First-principles data

TM predicts that Co2RhNi3Mg6 (Immm) ((001) plane strained biaxially by +2%) has a DOS within ~0.4 eV of EF of 0.753 states/eV per atom, a strain energy per atom of 7.007 meV per atom and a mean biaxial stress (tension positive) of 4.176 GPa.
r²SCAN predicts that hexagonal titanium diboride has a DOS within ~0.4 eV of EF of 0.136 states/eV per atom, a bare in-plane plasma frequency ωp,ab of 3.789 eV, a ρ × λ (directional average) of 22.92 10⁻¹⁶ Ω m², an in-plane ρλ product of 21.09 10⁻¹⁶ Ω m² and a ρλ figure of merit for c-axis transport of 27.73 10⁻¹⁶ Ω m².